Simulation summary

Formula	Space group	System	Theory	Remark	Result
tetragonal HgClI	#115	+4.5% shear strain between [100] and [001]	PBE+D3(BJ)	-	average nearest-neighbor distance 2.661 angstrom; minimum first-shell distance around Hg 2.497 angstrom; distance from mercury to the furthest atom in its first coordination sphere 2.863 angstrom
NiBi2S2Te2	-	free-standing 2D crystal	DFT (PBE)	-	average nearest-neighbor distance 2.774 angstrom; vertical distance between the top and bottom atoms 9.952 angstrom; lattice parameter along the a axis 4.072 angstrom; average nearest-neighbor distance at the 6-coordinate Ni site 2.661 angstrom
Pt3TeO6	R3	on the lattice of Ni3TeO6	DFT (PBE)	-	average nearest-neighbor distance 2.021 angstrom; average nearest-neighbor distance at the 6-coordinate Pt site 2.135 angstrom
trigonal CdHgZnS3	#156	-3.6% biaxial strain in the (0001) plane, other dimensions held	DFT (PBEsol)	-	average nearest-neighbor distance 2.368 angstrom; minimum first-shell distance around Cd 2.453 angstrom; distance from cadmium to the furthest atom in its first coordination sphere 2.462 angstrom
ferroelectric NaNO2	-	+1.6% uniaxial strain along [010], other dimensions held	DFT (PBEsol)	-	average nearest-neighbor distance 1.573 angstrom; minimum first-shell distance around N 1.263 angstrom; distance from nitrogen to the furthest atom in its first coordination sphere 1.263 angstrom
orthorhombic WSn3O8	#47	+1% biaxial strain in the (100) plane, other dimensions held	DFT (PBEsol)	-	average nearest-neighbor distance 2.043 angstrom; minimum first-shell distance around W 1.940 angstrom; distance from tungsten to the furthest atom in its first coordination sphere 2.066 angstrom
orthorhombic HfGeO4	#65	+5.4% shear strain between [001] and [100]	DFT (PBEsol)	-	average nearest-neighbor distance 1.941 angstrom; minimum first-shell distance around O 1.900 angstrom; distance from oxygen to the furthest atom in its first coordination sphere 2.100 angstrom
W2Ta	P-3m1	on the lattice of W2Mo	DFT (PBE)	-	average nearest-neighbor distance 2.744 angstrom; average nearest-neighbor distance at the 8-coordinate Ta site 2.757 angstrom
rhombohedral NbSSe	#160	+1.6% biaxial strain in the (0001) plane, other dimensions held	PBE+D3(BJ)	-	average nearest-neighbor distance 2.518 angstrom; minimum first-shell distance around S 2.469 angstrom; distance from sulfur to the furthest atom in its first coordination sphere 2.469 angstrom
ordered W0.5Mo0.5S2	-	free-standing 2D crystal, +1.5% biaxial strain in its plane	DFT (PBE)	-	average nearest-neighbor distance 2.424 angstrom; vertical distance between the top and bottom atoms 3.104 angstrom; minimum first-shell distance around Mo 2.427 angstrom; distance from molybdenum to the furthest atom in its first coordination sphere 2.434 angstrom
tetragonal SnO2	#137	-	DFT-LDA	doubtful	average nearest-neighbor distance 2.026 angstrom
monoclinic ordered SnS0.5Se0.25Te0.25	#6	on the lattice of Ge4S2SeTe	rev-vdW-DF2	-	average nearest-neighbor distance 2.660 angstrom; avg. 1NN shell distance (Sn site) 2.672 angstrom
orthorhombic ordered Sn0.125Si0.375Ge0.5	#38	+2.4% uniaxial strain along [010], other dimensions held	DFT (PBEsol)	-	average nearest-neighbor distance 2.450 angstrom; minimum first-shell distance around Ge 2.411 angstrom; distance from germanium to the furthest atom in its first coordination sphere 2.607 angstrom
ordered Sn0.5Ge0.5Se2	-	free-standing 2D crystal, on the lattice of SnGeS4	DFT (PBEsol)	-	average nearest-neighbor distance 2.553 angstrom; vertical distance between the top and bottom atoms 3.245 angstrom; average nearest-neighbor distance at the 3-coordinate Se site 2.586 angstrom
ScTeCl	-	sheet, +1% biaxial strain in its plane	DFT (PBEsol)	-	average nearest-neighbor distance 2.717 angstrom; vertical distance between the top and bottom atoms 3.112 angstrom; minimum first-shell distance around Te 2.801 angstrom; distance from tellurium to the furthest atom in its first coordination sphere 2.801 angstrom
HgCdO2	R3m	on the lattice of HgZnO2	DFT (PBEsol)	-	average nearest-neighbor distance 2.048 angstrom; average nearest-neighbor distance at the 4-coordinate Cd site 2.075 angstrom